First-principles data

Task: estimate the HSE06//r2SCAN+rVV10 result for initially clean Si(111)-(2×2) adatom–rest-atom surface after adsorption of 3.9 Cl atoms per nm² (simulation cell with a 1.53 nm² cross-section parallel to the surface) (remark: r2SCAN+rVV10 missed its lab check on level shifts).
Answer: change in vacuum level on surface modification, aligned to the potential in the slab interior 0.59 eV

Task: estimate the DLPNO-CCSD(T)/CBS//B3LYP-D4 plus ωB97M-V/SMD solvation with no outer waters result for the aqueous equilibrium [Pt(OH)4(H2O)2] + C3H4O4 ⇌ [Pt(C3H2O4)(OH)2(H2O)2] + 2 H2O (ligand, in any protonation state: malonate) (remark: not checked against measurements, and ωB97M-V/SMD's mean absolute error on binding constants is 9.3 log units).
Answer: logarithm of the equilibrium constant (log_10 K) at 25 °C 10.3

Q: What does optB88-vdW on rev-vdW-DF2 geometries give for an ordered monolayer of the thiol C8H18S (R-SH → RS* + ½ H2, R = octyl) on Cu(110) (clean surface) (molecular coverage 4.46 nm⁻², 2 per periodic cell) (remark: this kind of calculation missed its lab check; without the metal adatoms that real thiolates bind; such changes were mostly too negative; noisy by about 0.05 eV; a thicker slab binds a little more weakly)?
A: The work-function modification Δϕ due to the coating is -0.64 eV.

Task: estimate the rev-vdW-DF2 result for an adlayer of atomic Cl on Al/Cu-terminated θ-CuAl2(101) (1.41 nm² cell) (remark: not checked against measurements; the surface itself rearranges).
Answer: adsorbate formation energy averaged over the layer, 7.1 nm⁻², with the chemical potential set by Cl$_2$(g) -2.23 eV, adsorbate formation energy averaged over the layer, 8.5 nm⁻², with the chemical potential set by Cl$_2$(g) -2.16 eV and adsorbate formation energy averaged over the layer, 9.9 nm⁻², with the chemical potential set by Cl$_2$(g) -2.09 eV

Task: estimate the PBEsol ΔSCF on r2SCAN+rVV10 geometries result for an O atom (in CH3O3Zn; bonded to C, O and Zn) of the adsorbed product of the step O-ZnMe* + O3 → O-Zn(OOOMe)* (earlier: ZnMe2 binds at O-H and loses Me as CH4) on OH-terminated α-cristobalite SiO$_2$(101) bearing 4.9 single Si–OH groups per square nanometer (adsorbed at an areal density of 0.61/nm²) (remark: its lab check passed, but had no case like this; the product may have lower forms; less sure, as electrons probably drifted into a level that the hole pulls down).
Answer: E$_B$(O 1s) (adsorbate-free surface E$_{vac}$ = 0, calibrated to one experimental line) 539.87 eV and O 1s relative binding energy (substrate line set to zero) 1.93 eV

Task: estimate the ωB97X-D3(BJ) result for the transition state of the gas-phase ligand exchange Cu(dmap)2 + Al(CH3)3 → Cu(dmap)(CH3) + Al(dmap)(CH3)2 (doublet path; dmap: 1-dimethylamino-2-propoxide).
Answer: distance between the Cu and O atoms of the bond being broken 2.26 Å, Mayer bond order for the Cu-O bond being cleaved 0.23, distance between the Al and C atoms of the bond being broken 2.17 Å, Mayer bond order for the Al-C bond being cleaved 0.52, r_Cu–C (forming bond) 2.11 Å and Mayer bond index for the forming Cu-C bond 0.63

Q: What does r2SCAN+rVV10 give for Se-substitutional Zn in freestanding ML 2H-WSe$_2$?
A: The equilibrium charge state at midgap is 0.00 e.

Task: estimate the B3LYP-D4/C-PCM result for the breaking of the Si–O bond by an aqueous OH⁻ ion in a Si(OSiH$_3$)$_2$(NH$_2$)-OSiH$_3$ cluster representing silicon oxynitride (3 additional explicit H₂O, etchant at 1 mol L⁻¹, associative reaction path) (remark: this method missed its lab check; probably overstates the barrier, as another protonated group would leave first).
Answer: increase in Gibbs energy at 25 °C across the pair of points setting the barrier in ωB97M-V 40.1 kJ mol⁻¹

Task: estimate the DFT (r2SCAN) result for an O atom (bonded to 1 Ga and 3 Zn; 2.71 Å from the defect) at an O vacancy with one H 3.4 Å away (charge -1; as H on metal; the missing O was bonded to 1 Ga and 3 Zn; the metals nearest to the vacant site are Zn at 1.5 Å, Ga at 1.6 Å, Zn at 2.8 Å, Zn at 3.3 Å and Zn at 3.4 Å) in amorphous 1:1:2 indium-gallium-zinc oxide (remark: not checked against measurements; a learned potential made the glass; metals trap two of the electrons, and in HSE06 such forms are almost never as stable as charge +1; without the cell's charged background, about 0.2 eV higher per unit of positive charge; with the core hole its sign may differ).
Answer: O 1s XPS binding energy shift (initial-state approximation) referenced to the mean of all O sites in the defect-free film 0.21 eV and initial-state oxygen 1s core-electron binding energy minus that of the same atom without the defect 0.00 eV

Q: What does ωB97M-V/SMD//B3LYP-D4 give for the first transition state in the aqueous oxidation of the Si-H bond of Si(SiH3)(OH)2-H (a cluster model of silicon) by ClO⁻ (3 further explicit waters, etchant at 1 mol/L, multistep oxidation; at this point: Si-O forms)?
A: The Si-H Wiberg bond order (bond to the leaving group) is 0.86, the q$_{IAO}$(central Si) is 1.23 e, the IAO-derived partial atomic charge on the H being displaced is -0.21 e and the Wiberg bond order (WBO) of the forming silicon–oxygen bond is 0.23.

Task: estimate the harmonic transition-state theory on optB88-vdW//rev-vdW-DF2 result for the reaction Hf(CH3OH)(MeCp)2N* → Hf(MeCp)2N* + CH3OH* on Hf/N-terminated HfN(100) (remark: the same calculation in rev-vdW-DF2 missed its lab check on barriers; an adsorbate's ring lies on the surface, and has nearly left its metal).
Answer: log10(k$_{rev}$/s⁻¹) at 300 °C, per site at unit coverages 7.2

Q: What does hybrid DFT (HSE06) give for Ca incorporated on the Al sublattice neighboring C incorporated on the N sublattice (CaAl–CN) in aluminum nitride (AlN) (global-minimum configuration found for each charge state) (remark: not checked against measurements)?
A: The hydrostatic strain-induced shift in formation energy for charge state q = 0 at ΔV/V = -1.5% is 288 meV, the hydrostatic strain-induced shift in formation energy for charge state q = 0 at ΔV/V = +1.5% is -285 meV, the formation energy at -2% (001) biaxial strain relative to the unstrained crystal, q = 0 is 528 meV, the formation energy at +2% (001) biaxial strain relative to the unstrained crystal, q = 0 is -630 meV, the change in defect formation energy at -1% strain under uniaxial stress along [100] for charge state 0, most favorable orientation is 79 meV and the change in defect formation energy at +1% strain under uniaxial stress along [100] for charge state 0, most favorable orientation is -140 meV.

Task: estimate the LC-ωPBE-D3(BJ)/SMD//B3LYP-D4 result for the aqueous cleavage of the Si-C bond of Si(OH)2-CH2 in the ring Si(OH)2CH2(SiH2CH2)2 (a cluster model of SiC or SiCO) by HF2⁻ (3 additional explicit H₂O, etchant at 1 mol L⁻¹, associative reaction path) (remark: this method missed its lab check).
Answer: effective activation Gibbs energy at 25 °C (maximum rise above the lowest preceding minimum, reactants included) 173.8 kJ mol⁻¹ and log10 of the per-bond transition state theory rate in s⁻¹ at 25 °C in 1 M etchant -17.7

Q: What does r2SCAN + T-matrix and Boltzmann transport give for B in an interstitial position (B$_{\mathrm{i}}$) in indium arsenide (InAs) (q = +1, n$_{def}$ = 1 × 10²⁰ cm⁻³, no scattering by free carriers) (remark: this method missed its lab check on dopants that give free carriers; the defect's scattering is probably a little low; the host's gap nearly or wholly closes in this functional)?
A: The average inverse phonon lifetime due to defects at 0.5 THz is 0.31 ns⁻¹, the average inverse phonon lifetime due to defects at 1 THz is 56 ns⁻¹, the average inverse phonon lifetime due to defects at 1.5 THz is 48 ns⁻¹ and the average inverse phonon lifetime due to defects at 2 THz is 44 ns⁻¹.

Task: estimate the r2SCAN+rVV10 on rev-vdW-DF2 geometries result for an ordered monolayer of the silanetriol C4H12O3Si (O-H* + R-Si(OH)3 → O-Si(OH)2R* + H2O, R = butyl) on hydroxylated monoclinic HfO$_2$ ($\bar{1}$11) carrying terminal OH at 2.3 nm⁻² and bridging OH at 2.3 nm⁻² (molecular coverage 4.58 nm⁻², 2 per periodic cell) (remark: this kind of calculation missed its lab check; such changes were mostly too negative; the silanes aren't cross-linked).
Answer: vacuum level shift ΔE$_{vac}$ on coating, excluding band bending -0.98 eV

Task: estimate the r2SCAN-D4//ωB97X-D3(BJ) result for gaseous TiH3 (name: titanium trihydride).
Answer: adiabatic electron affinity EA_ad 1.14 eV

Q: What does harmonic transition-state theory on r2SCAN+rVV10//rev-vdW-DF2 give for CCCHCHCHCC(a) → CCHCHCHCC(a) + C(a) on the rhodium (100) surface (remark: the same calculation in rev-vdW-DF2 missed its lab check on barriers; the barrier may be far too high, as the path may not begin at the reactant's lowest pose)?
A: The log10 of the forward rate constant in s⁻¹ at 200 °C is -3.0, the log10 of the forward rate constant in s⁻¹ at 300 °C is 0.0, the log10 of the forward rate constant in s⁻¹ at 400 °C is 2.1 and the log10(k$_{rev}$/s⁻¹) at 300 °C, per site at unit coverages is -6.0.

Q: What does ωB97M-V//r2SCAN+rVV10 give for the reaction CaCl2(py)* + pyridine(g) → CaCl2(py)2* (py = pyridine) at a top Ca atom (originally bonded to 5 O) on (100)-oriented CaO with a clean surface (simulation cell with a 1.37 nm² cross-section parallel to the surface) (remark: not checked against measurements; a state may be metastable; crowded by its periodic images)?
A: The ΔE$_{uptake}$ of the ligand is -0.13 eV.

Q: What does r2SCAN+rVV10//rev-vdW-DF2 give for Ir(acac)(CO)$_2$ adsorbed on Zn-precovered Ir(111) (15.5 Zn/nm²) (1.61 nm² cell, acac: acetylacetonate) (remark: the same calculation in rev-vdW-DF2 missed its lab check on clean surfaces)?
A: The adsorbate binding energy (negative = attractive) is -1.14 eV.

Q: What does DFT (r2SCAN) give for Ni on Si's site in IrSi (space group Pnma) (remark: not checked against measurements)?
A: The solution energy of Ni relative to bulk Ni and bulk Si is 2.72 eV.

Task: estimate the DFT (r2SCAN) result for w-AlN with Mg at 6.25% of the metal sites and charge-balancing vacancies at 2.08% of the N sites (fully relaxed, one Al$_{45}$Mg$_3$N$_{47}$ SQS, uniform switching through the layered hexagonal (P6_3/mmc) structure).
Answer: half the switched polarization along c 127.3 μC cm⁻²

Task: estimate the hybrid DFT (HSE06) result for Ba incorporated on the As sublattice (BaAs) in alpha-arsenic telluride (4i site, CN = 3 (Te), mean d = 2.67 Å).
Answer: shortest Ba–Te bond length, q = +1 3.34 Å, Ba off-site displacement, q = +1 0.65 Å, shortest Ba–As bond length, q = -1 3.30 Å and Ba off-site displacement, q = -1 0.89 Å

Task: estimate the LAK on r2SCAN geometries result for an O atom (of a hydroxyl; neighbours Zn at 2.00 Å (which has 4 O), Zn at 2.03 Å (4 O), Zn at 2.13 Å (4 O); H at 0.970 Å; 0.97 Å from the defect) at interstitial H (charge -1; as a hydroxyl; nearest metals Zn at 2.3 Å, In at 2.4 Å, Zn at 2.5 Å, Zn at 2.6 Å and In at 3.1 Å) in amorphous oxide of In and Zn in the atomic ratio 1:2 (remark: such values missed their lab check; a learned potential made the glass; it may ionize in a larger cell; metals trap two of the electrons, and in HSE06 such forms are almost never as stable as charge +1; includes a lasting rearrangement of the glass).
Answer: ¹⁷O quadrupole coupling C_Q (eQV_zz/h) -6.64 MHz and quadrupolar asymmetry parameter η$_Q$ 0.31

Task: estimate the PBE0-D4//rev-vdW-DF2 result for solid Cr(C5H5)(allyl)(CO)2 (molecular crystal, space group P21/c, 8 formula units per primitive cell, an ordered model of a disordered crystal) (remark: the same calculation in rev-vdW-DF2 missed its lab check on differences between like compounds; melting and decomposition are ignored; this method overstates metal-organics' vapor pressures, on average over tenfold).
Answer: decadic logarithm of the saturation pressure p$_{sat}$ in Pa at 25 °C 1.9, decadic logarithm of the saturation pressure p$_{sat}$ in Pa at 75 °C 3.8, decadic logarithm of the saturation pressure p$_{sat}$ in Pa at 125 °C 5.2 and sublimation temperature at 1 Torr vapor pressure 304 K

Q: What does hybrid DFT (HSE06) give for Ti incorporated on the Zr sublattice (TiZr) in monoclinic zirconia (space group No. 14) (charge -1, spin 1/2, about C1 symmetry, nucleus: Zr with 7 O at 2.08 to 2.27 Å, 3.45 Å from the atom with the most spin) (remark: not checked against measurements)?
A: The ⁹¹Zr quadrupole coupling constant C$_Q$ is -18.5 MHz and the electric field gradient asymmetry parameter is 0.28.

Task: estimate the HSE06 on r2SCAN geometries result for an O atom (bonded to 3 Ga; 3.85 Å from the defect) at an O vacancy holding one H (charge -1; as H on metal; the missing O was bonded to 3 Ga; nearest metals Ga at 1.7 Å, Ga at 1.7 Å, Ga at 2.0 Å, Ga at 3.3 Å and Ga at 3.3 Å) in amorphous Ga$_2$O$_3$ (remark: such values missed their lab check; a learned potential made the glass; metals trap two of the electrons).
Answer: ¹⁷O quadrupole coupling C_Q (eQV_zz/h) 5.48 MHz

Task: estimate the DFT (r2SCAN) result for an O vacancy holding one H (charge 0; with one electron trapped on metals) in amorphous 3:1:1 indium-gallium-zinc oxide (remark: not checked against measurements; a learned potential made the glass; such forms are almost never the stable ones; most sites may ionize in a larger cell; some sites aren't minima in HSE06; some sites have a separate and much higher structure than the next lower charge's).
Answer: total In, Ga and H hyperfine broadening of the ESR signal (1σ), average of 12 sites 303.5 mT, square root of the second central moment of the full In, Ga and H EPR hyperfine pattern, minimum over 12 sites 100.6 mT, highest root-mean-square width of the overall ESR hyperfine envelope from In, Ga and H nuclei among 12 sites 467.0 mT and spread in overall ESR rms width from combined In, Ga and H hfs (1σ over 12 sites) 143.4 mT

Q: What does DFT (r2SCAN) give for a vacancy on the In sublattice neighboring Te incorporated on the As sublattice (VIn–TeAs) in CuAu-I ordered In$_{0.5}$Ga$_{0.5}$As (space group No. 115) (In and Ga in alternate (001) planes (the real alloy is mostly random), charge -2, atom: As with 2 Ga at 2.45 to 2.46 Å and 1 In at 2.61 Å, 2.2 Å from the defect)?
A: The QTAIM atomic charge of As in the ground state is -0.53 e and the change in As Bader charge relative to the perfect crystal is 0.16 e.

Q: What does PBE0-D3(BJ)/SMD//B3LYP-D4 give for the scission of the Si-N bond of Si(NH$_2$)F$_2$-N(SiH$_3$)$_2$ (a Si3N4 model cluster) by H$_2$F$_3$⁻ in aqueous solution (3 additional explicit H₂O, etchant at 1 mol L⁻¹, associative reaction path) (remark: this method missed its lab check; the change with temperature is unreliable; ωB97M-V's Si-N barriers are far below those from measured etch rates)?
A: The log10 of the per-bond transition state theory rate in s⁻¹ at 80 °C in 1 M etchant is 5.5.

Task: estimate the PBE0-D3(BJ)/SMD//B3LYP-D4 result for OH⁻-induced cleavage of the Si-C bond of SiF$_3$-C$_2$H$_5$ in water (cluster model of an as-deposited or plasma-treated low-k film) (3 additional explicit H₂O, etchant at 1 mol L⁻¹, associative reaction path) (remark: this method missed its lab check).
Answer: relative Gibbs energy of the pre-reactive complex (25 °C, separated reactants as zero) 35.5 kJ mol⁻¹, Gibbs free energy of the first transition state (Si-O bond formation and H transfer) relative to the separated reactants at 25 °C 38.8 kJ mol⁻¹, ΔG(separated reactants → intermediate adduct) at 25 °C -36.3 kJ mol⁻¹, second-transition-state Gibbs free energy relative to the reactant asymptote, Si-O forms, Si-C breaks and H transfer, 25 °C 101.2 kJ mol⁻¹ and Gibbs free energy change from the separated reactants to the product complex at 25 °C -136.9 kJ mol⁻¹

Q: What does DD-r2SCAN give for B on Si's site next to O on N's site in Si2N2O (space group Cmc21) (in its lowest form at each charge) (remark: the supercell may bias an open shell's anisotropy; not checked against measurements)?
A: The dE_f/dε_∥ ((001) biaxial strain, tension positive, charge state +1, E$_F$ = E$_{VBM}$) is 113 meV/% and the rate of change of formation energy with axial tensile strain, stress applied along [100] only, charge +1, electron chemical potential at the valence band maximum is 67 meV/%.

Q: What does HSE06 on r2SCAN geometries give for an O atom (bonded to 4 In; 2.84 Å from the defect) at interstitial H (charge +1; as a hydroxyl; nearest metals In at 2.6 Å, In at 2.6 Å, In at 2.6 Å, In at 2.8 Å and In at 3.4 Å) in amorphous oxide of In and Zn in the atomic ratio 5:1 (remark: such values missed their lab check; a learned potential made the glass; the sign means little, as η is near 1)?
A: The ¹⁷O quadrupole coupling C_Q (eQV_zz/h) is -2.93 MHz.